Computed values

- GaN, defect pair of magnesium replacing gallium and boron replacing gallium (MgGa–BGa), charge 0, spin 1/2, about C1 symmetry, nucleus: Ga with 4 N at 1.93 to 1.96 Å, 3.5 Å from the atom with the most spin: DD-PBE0 on HSE06 geometries (remark: the isotropic part lacks core polarization) A_iso(⁶⁹Ga) -10.2 MHz, Ga-69 dipolar hyperfine constant A_dip (A∥ = A_iso + 2A_dip) 0.48 MHz